ordered Sn0.25Ge0.25Si0.5O2 [#44] by TPSS => electron effective mass m* 0.31 m₀
ordered Sc0.6In0.2Ga0.2N [#8], Zr at the Sc position (site 3 of 3), site fraction 1/9 by LAK (remark: doubtful: it includes the strain energy of another functional's geometry) => substitution energy E_sub 0.87 eV